Compound  Space group  System  Theory  Result
YAlO$_{3}$  P2$_{1}$/m  -  MACE-MPA-0 (machine-learned potential)  lowest optical phonon at the zone centre (negative if imaginary) -275.5 cm⁻¹
AlCu$_{2}$Ta  P4/mmm  on the lattice of TaRh2Al  HSE06  lowest optical phonon at the zone centre (negative if imaginary) 130.6 cm⁻¹
CrHf$_{4}$  I4/m  at 6 GPa  r2SCAN  lowest optical phonon at the zone centre (negative if imaginary) 34.74 cm⁻¹
GaScCO  R-3m  -  PBEsol  lowest optical phonon at the zone centre (negative if imaginary) 101.1 cm⁻¹
HgCdSTe  Pmm2  +1.6% biaxial strain in the (001) plane, other dimensions held  PBEsol  lowest optical phonon at the zone centre (negative if imaginary) 17.10 cm⁻¹
ordered Ga$_{0.5}$Al$_{0.5}$As  R-3m  -  PBEsol  lowest optical phonon at the zone centre (negative if imaginary) 93.59 cm⁻¹; resistivity from phonons at 300 K (in the basal plane) 34.68 μΩ cm; resistivity from phonons at 300 K (along c) 29.23 μΩ cm; electron-phonon coupling constant λ 1.291; electrons' mean free path at 300 K 3.028 nm
ordered GaP$_{0.4}$As$_{0.6}$  I-4m2  -  GFN1-xTB (tight binding)  lowest optical phonon at the zone centre (negative if imaginary) 53.41 cm⁻¹
InSbSSe$_{2}$  P3m1  +4.5% shear strain between [11-20] and [1-100]  rVV10  lowest optical phonon at the zone centre (negative if imaginary) 31.73 cm⁻¹
SnNi$_{3}$  Pm-3m  on the lattice of Ni3Ga  r2SCAN  lowest optical phonon at the zone centre (negative if imaginary) 189.8 cm⁻¹
CsBrF2  R-3m  +1.5% biaxial strain in the (0001) plane  PBEsol  lowest optical phonon at the zone centre (negative if imaginary) 55.98 cm⁻¹; mean electronic relative permittivity 2.719; long-wavelength refractive index (mean over directions) 1.649; birefringence (extraordinary less ordinary index) 0.232
InCuSSe  I2$_{1}$2$_{1}$2$_{1}$  -  CHGNet 0.3.0 (machine-learned potential)  lowest optical phonon at the zone centre (negative if imaginary) 31.50 cm⁻¹
GaAl2BN4  I-42m  -  PET-OMAD-S (machine-learned potential)  lowest optical phonon at the zone centre (negative if imaginary) 268.4 cm⁻¹; mean lattice thermal conductivity at 300 K 66.26 W/(m K); lattice thermal conductivity across the c axis at 300 K 70.74 W/(m K); lattice thermal conductivity along the c axis at 300 K 57.31 W/(m K); mean lattice thermal conductivity at 300 K with a single isotope of each element 69.05 W/(m K)
NaHfS2  R-3m  -  PBEsol  lowest optical phonon at the zone centre (negative if imaginary) 138.1 cm⁻¹
MoTaCN  P-3m1  -  PBEsol  lowest optical phonon at the zone centre (negative if imaginary) 106.9 cm⁻¹; resistivity from phonons at 300 K (in the basal plane) 24.95 μΩ cm; resistivity from phonons at 300 K (along c) 26.85 μΩ cm; electron-phonon coupling constant λ 0.250; electrons' mean free path at 300 K 10.81 nm
CdCs$_{2}$O$_{2}$  I4/mmm  -  PBEsol  lowest optical phonon at the zone centre (negative if imaginary) 46.72 cm⁻¹; mean electronic relative permittivity 3.452; mean lattice thermal conductivity at 300 K 1.063 W/(m K); lattice thermal conductivity across the c axis at 300 K 0.868 W/(m K); lattice thermal conductivity along the c axis at 300 K 1.454 W/(m K); mean lattice thermal conductivity at 300 K with a single isotope of each element 1.064 W/(m K)
NbTaHf$_{2}$Ge$_{2}$  P-4m2  -  PET-MAD-S 1.6 (machine-learned potential)  lowest optical phonon at the zone centre (negative if imaginary) 82.41 cm⁻¹
AuCaLa$_{3}$  Pm-3m  -  PBEsol  lowest optical phonon at the zone centre (negative if imaginary) 22.26 cm⁻¹
TiRhPdAg  Pmmm  -  HSE12  lowest optical phonon at the zone centre (negative if imaginary) 13.01 cm⁻¹
InAgCu$_{3}$  Cm  -  r2SCAN  lowest optical phonon at the zone centre (negative if imaginary) 91.67 cm⁻¹
Tl$_{3}$Pd$_{2}$  P-3m1  -0.8% biaxial strain in the (10-10) plane  HSE06  lowest optical phonon at the zone centre (negative if imaginary) 56.79 cm⁻¹
Al$_{2}$Ti  Cmmm  -  HSE06  lowest optical phonon at the zone centre (negative if imaginary) 226.7 cm⁻¹
SrBa$_{2}$H$_{3}$O$_{3}$Br$_{3}$  R3  -  r2SCAN  lowest optical phonon at the zone centre (negative if imaginary) 41.65 cm⁻¹; mean electronic relative permittivity 3.028; long-wavelength refractive index (mean over directions) 1.740; birefringence (extraordinary less ordinary index) -0.044
Cu$_{2}$LiTlBr$_{4}$  I222  -  r2SCAN  lowest optical phonon at the zone centre (negative if imaginary) 24.93 cm⁻¹
TiSe$_{2}$  P6$_{3}$mc  -0.8% biaxial strain in the (0001) plane  r²SCAN+D3(BJ)  lowest optical phonon at the zone centre (negative if imaginary) 22.56 cm⁻¹
AuSc$_{5}$  C2/m  -  PBEsol  lowest optical phonon at the zone centre (negative if imaginary) 57.97 cm⁻¹
D03 GaFe$_{3}$  -  at 6 GPa  PET-OMat-S (machine-learned potential)  lowest optical phonon at the zone centre (negative if imaginary) 220.6 cm⁻¹
Pd$_{2}$CaSrO$_{6}$  Amm2  -  SevenNet-l3i5+D3(BJ) (machine-learned potential)  lowest optical phonon at the zone centre (negative if imaginary) 115.1 cm⁻¹
W$_{2}$SrBa$_{2}$O$_{9}$  R-3m  +3.38% shear strain between [1-100] and [0001]  r2SCAN  lowest optical phonon at the zone centre (negative if imaginary) -36.81 cm⁻¹; mean electronic relative permittivity 4.449; long-wavelength refractive index (mean over directions) 2.109
GaIn$_{3}$Se$_{2}$S$_{2}$  R3m  +3% uniaxial strain along [11-20]  PET-OMat-S+D3(BJ) (machine-learned potential)  lowest optical phonon at the zone centre (negative if imaginary) 19.56 cm⁻¹
Ti$_{3}$S$_{3}$Se$_{2}$Te  R3  +3.6% uniaxial strain along [0001], other dimensions held  rVV10  lowest optical phonon at the zone centre (negative if imaginary) 91.87 cm⁻¹
GaAlBaSe$_{4}$  Ama2  -  r2SCAN  lowest optical phonon at the zone centre (negative if imaginary) 34.63 cm⁻¹; mean electronic relative permittivity 5.005; long-wavelength refractive index (mean over directions) 2.237
MgCaSrPAs  Cmc2$_{1}$  -  HSE06  lowest optical phonon at the zone centre (negative if imaginary) 82.50 cm⁻¹